DFT results

Crystal & Symmetry & Case & Theory & First-shell Br bond distance (max.) [angstrom] \\
\hline
orthorhombic PbBr2 & No. 64 & (001) plane strained biaxially by -0.5% & rev-vdW-DF2 & 3.056 \\